Formula  Case  Method  Remark  Result
reaction SiH2SiH2* → 2 SiH2* on Si-terminated MnP-type RhSi(011) (axes b < a < c)  -  r2SCAN+rVV10//rev-vdW-DF2  the same calculation in rev-vdW-DF2 missed its lab check  E_a from the adsorbed reactant 0.52 eV
reaction TaCp(CO)4* → TaCp(CO)3* + CO* on Al-terminated Al3Ta(110)  -  r2SCAN+rVV10//rev-vdW-DF2  the same calculation in rev-vdW-DF2 missed its lab check  E_a from the adsorbed reactant 0.28 eV; transition-state energy relative to the gas-phase reactant -0.65 eV
SiCl2I2* -> SiClI2* + Cl* on IrSi(011) with Si termination, in the b < a < c setting  -  rev-vdW-DF2  this method missed its lab check; only an estimate, as no saddle converged  E_a from the adsorbed reactant 0.62 eV; transition-state energy relative to the gas-phase reactant -0.21 eV
the reaction CCOH* → CCO* + H* on Cu(111)  -  RPBE//rev-vdW-DF2  -  E_a from the adsorbed reactant 0.67 eV
reaction Ti(N(CH3)2)2Cl* → Ti(N(CH3)2)Cl* + N(CH3)2* on Al-terminated γ-TiAl(110)  -  r2SCAN+rVV10//rev-vdW-DF2  the same calculation in rev-vdW-DF2 missed its lab check; the energy of spin polarization is rev-vdW-DF2's; the slab's lower magnetic state isn't used  E_a from the adsorbed reactant 0.97 eV
SiN(CH3)2* → N(CH3)2* + Si* on W(110)  -  optB88-vdW//rev-vdW-DF2  the same calculation in rev-vdW-DF2 missed its lab check  E_a from the adsorbed reactant 0.46 eV
CHCHCHCCCO* dissociation into CHCHCHCC* and CO* on Ru(10-11)  -  r2SCAN+rVV10//rev-vdW-DF2  the same calculation in rev-vdW-DF2 missed its lab check  E_a from the adsorbed reactant 0.39 eV
SiF2I* → SiFI* + F* step on the Ni-terminated δ-Ni2Si(100) slab (axes b < a < c)  -  r2SCAN+rVV10//rev-vdW-DF2  the same calculation in rev-vdW-DF2 missed its lab check; a bond is so stretched that an adsorbate may be little more than its pieces  E_a from the adsorbed reactant 1.38 eV
the reaction CH3CCH3* → CH3CCH2* + H* on Al-terminated Al3Ti(110)  -  RPBE//rev-vdW-DF2  -  E_a from the adsorbed reactant 1.33 eV
surface reaction CHNH_ads → CH_ads + NH_ads at the Ni/Si-terminated (111) surface of NiSi  -  optB88-vdW//rev-vdW-DF2  the same calculation in rev-vdW-DF2 missed its lab check  E_a from the adsorbed reactant 1.01 eV
the reaction CH3CH* → CH3C* + H* on Al/Sc-terminated Al3Sc(111)  -  optB88-vdW//rev-vdW-DF2  the same calculation in rev-vdW-DF2 missed its lab check  E_a from the adsorbed reactant 1.27 eV
the reaction SiH3CH3* → CH3* + SiH3* on Co/Si-terminated CoSi(100)  -  rev-vdW-DF2  this method missed its lab check; it probably has a faster way to split  E_a from the adsorbed reactant 0.88 eV; transition-state energy relative to the gas-phase reactant -0.34 eV
the reaction HCl* → Cl* + H* on Si-terminated CoSi2(111)  -  rev-vdW-DF2  this method missed its lab check  E_a from the adsorbed reactant 0.22 eV; transition-state energy relative to the gas-phase reactant 0.00 eV
splitting of chemisorbed CNH into adsorbed CN and a hydrogen adatom on Si-terminated Mo3Si(110)  -  optB88-vdW//rev-vdW-DF2  the same calculation in rev-vdW-DF2 missed its lab check  E_a from the adsorbed reactant 0.94 eV
Mo(CO)5* dissociation to Mo(CO)4* + CO* on Si-terminated MoSi2(112) (tetragonal phase)  -  rev-vdW-DF2  this method missed its lab check  E_a from the adsorbed reactant 0.38 eV
Al(Me-amd)(C2H5)2* → Al(Me-amd)(C2H5)* + C2H5* on the Al/Ir-terminated IrAl(110) surface  Me-amd: N,N'-dimethylacetamidinate  optB88-vdW//rev-vdW-DF2  the same calculation in rev-vdW-DF2 missed its lab check; the top lies below the separated reactants or products  E_a from the adsorbed reactant -0.02 eV; transition-state energy relative to the gas-phase reactant -2.18 eV
surface reaction Ti(NH)F4_ads → TiF4_ads + NH_ads at the N/Ti-terminated (100) surface of TiN  -  RPBE//rev-vdW-DF2  the barrier may be too low, as DFT didn't follow the whole path  E_a from the adsorbed reactant 2.23 eV
SiH3SiH2* dissociation into SiH3* and SiH2* on Mo(321)  -  r2SCAN+rVV10//rev-vdW-DF2  the same calculation in rev-vdW-DF2 missed its lab check; an adsorbate has partly split; the barrier may be far too high, as the path may not begin at the reactant's lowest pose  E_a from the adsorbed reactant 0.85 eV
loss of one H atom from adsorbed Ni(CH2CHCH2)2 to the Al/Ni-terminated NiAl(110) surface, leaving Ni(CH2CHCH2)(CH2CHCH)* and H*  -  RPBE//rev-vdW-DF2  the reactant is unbound in this method, so this means little  E_a from the adsorbed reactant 0.75 eV
NCCN* → CCN* + N* on Ir(111)  -  RPBE//rev-vdW-DF2  -  E_a from the adsorbed reactant 0.90 eV
the reaction CF2O* → CFO* + F* on Co(0001)  -  rev-vdW-DF2  this method missed its lab check  E_a from the adsorbed reactant 0.07 eV; transition-state energy relative to the gas-phase reactant -0.44 eV
the reaction HCN* → CN* + H* on Al-terminated θ-CuAl2(001)  -  RPBE//rev-vdW-DF2  the surface itself rearranges  E_a from the adsorbed reactant 0.95 eV; transition-state energy relative to the gas-phase reactant -0.15 eV
reaction Rh(cod)(Cp)* → Rh(Cp)* + cod* on Rh(111)  cod: 1,5-cyclooctadiene  optB88-vdW//rev-vdW-DF2  the same calculation in rev-vdW-DF2 missed its lab check; DFT didn't follow the whole path  E_a from the adsorbed reactant 1.58 eV; transition-state energy relative to the gas-phase reactant 0.08 eV
reaction CHNH* → HCN* + H* on Si-terminated ZrSi2(021) (axes c < a < b)  -  r2SCAN+rVV10//rev-vdW-DF2  the same calculation in rev-vdW-DF2 missed its lab check  E_a from the adsorbed reactant 1.21 eV
SiH2Br* → SiH2* + Br* on the Si-terminated C54-TiSi2(111) surface  -  rev-vdW-DF2  this method missed its lab check  E_a from the adsorbed reactant 0.09 eV
splitting of chemisorbed CH2CC into adsorbed CHCC and a hydrogen adatom on Si-terminated TaSi2(10-12)  -  optB88-vdW//rev-vdW-DF2  the same calculation in rev-vdW-DF2 missed its lab check  E_a from the adsorbed reactant 0.74 eV
dissociation of adsorbed CH3NC(CH3)NCH2 into adsorbed CH3NC(CH3)NCH and adsorbed H on the Ru/Si-terminated (110) surface of CsCl-type RuSi  -  rev-vdW-DF2  this method missed its lab check  E_a from the adsorbed reactant 0.76 eV; transition-state energy relative to the gas-phase reactant -1.64 eV
the reaction MoCp2(NH)* → MoCp(NH)* + (Cp)* on Mo/N-terminated β-Mo2N(001)  -  optB88-vdW//rev-vdW-DF2  the same calculation in rev-vdW-DF2 missed its lab check; the program warned about an electronic state; the barrier may be far too high, as the path may not begin at the reactant's lowest pose  E_a from the adsorbed reactant 0.65 eV
reaction AlH2(Cp)* → AlH2* + (Cp)* on Al-terminated RuAl(100)  -  rev-vdW-DF2  this method missed its lab check  E_a from the adsorbed reactant 0.70 eV; transition-state energy relative to the gas-phase reactant -1.79 eV
splitting of chemisorbed SiClCH3 into adsorbed SiCH3 and a chlorine adatom on Si-terminated NbSi2(10-12)  -  RPBE//rev-vdW-DF2  only an estimate, as no saddle converged  E_a from the adsorbed reactant 0.39 eV